Simulation summary

TeBr (space group No. 12); diffusion Monte Carlo on cohesion (with LDA's fixed nodes, against r²SCAN+rVV10); DMC correction to the cohesive energy: -0.18 eV/atom